Simulation summary

SCAN+rVV10 run on Ba2ScAlO5 (space group Imma) (remark: doubtful: it includes the strain energy of another functional's geometry) finished: enthalpy of formation = -3.50 eV atom⁻¹
WC run on tetragonal intermetallic PdPt5Cu2 (space group I4/mmm, tetragonal) (remark: doubtful: it includes the strain energy of another functional's geometry) finished: enthalpy of formation = -0.09 eV atom⁻¹
LDA run on trigonal Hf2SnPtTe8 (hafnium tin platinum telluride) (space group P3m1, trigonal) (remark: doubtful: it includes the strain energy of another functional's geometry) finished: enthalpy of formation = -0.49 eV atom⁻¹
BEEF-vdW run on SbRh3 (space group Pm-3m) finished: enthalpy of formation = -0.27 eV atom⁻¹